Calculated properties

- monoclinic zirconium dioxide, N dopant on an O site (N_{O}), O site with CN = 3, q = -1, defect conc. 1E20/cm3, excl. free-carrier scattering: HSE06 (partly with r2SCAN force constants) + T-matrix and Boltzmann transport (remark: the same calculation in r2SCAN missed its lab check on dopants that give free carriers; the host's anharmonic force constants fit less well than usual) average inverse relaxation time for phonon-defect scattering at 2 THz (mass term only) 0.00086 ns⁻¹, average inverse relaxation time for phonon-defect scattering at 3 THz (mass term only) 0.0062 ns⁻¹, average inverse relaxation time for phonon-defect scattering at 4 THz (mass term only) 0.11 ns⁻¹, average inverse relaxation time for phonon-defect scattering at 6 THz (mass term only) 0.50 ns⁻¹, average inverse relaxation time for phonon-defect scattering at 8 THz (mass term only) 3.2 ns⁻¹
- indium gallium zinc oxide (R3m), Ge dopant on a Ga site (Ge_{Ga}), ordered approximant, net defect charge +1 e, 1×10²⁶ defects/m³, e-ph scattering omitted: r2SCAN + T-matrix and Boltzmann transport (remark: this method missed its lab check on dopants that give free carriers; the real, disordered material conducts heat much less well) average inverse relaxation time for phonon-defect scattering at 1.5 THz (mass term only) 0.00098 ns⁻¹